r2SCAN+U+rVV10 predicts that tetragonal AuMnCs$_2$Br$_6$ in I4/mmm has an ab-plane effective electron mass of 0.36 m₀ and an electron mass parallel to the c-axis of 15 m₀.
DFT (r2SCAN) gives rhombohedral Tm$_3$PmLi$_4$Se$_8$ in R$\bar{3}$m an ab-plane effective electron mass of 0.44 m₀ and an electron mass parallel to the c-axis of 0.62 m₀.
r2SCAN+rVV10 predicts that monoclinic Ca$_5$BaTe$_6$ in C2/m has an electron effective mass along [010] of 0.38 m₀ and a conduction-band effective mass normal to that direction of 0.37 m₀.
r2SCAN+U+rVV10 predicts that rhombohedral Ni$_2$GeB$_2$O$_6$ in R$\bar{3}$ has an ab-plane effective electron mass of 9.6 m₀ and an electron mass parallel to the c-axis of 24 m₀.